Calculated properties

[GGA-PBEsol] Mo₂Co₂PtNi (space group P4/mmm, no. 123) (remark: doubtful: the cell is unstable against strain in DFT): elastic stiffness constant C11 = 255.9 GPa, elastic stiffness constant C12 = 318.6 GPa, elastic stiffness constant C13 = 193.6 GPa, elastic stiffness constant C33 = 434.1 GPa, elastic stiffness constant C44 = 90.04 GPa